{"compound": "tetragonal ZrPdGe2", "space_group": "P4/nmm, No. 129", "method": "DFT (PBEsol)", "reflectance at 589 nm [%]": 62.69, "refractive index at 589 nm": 2.965, "extinction coefficient at 589 nm": 4.008, "refractive index at 193 nm": 1.536, "extinction coefficient at 193 nm": 2.184}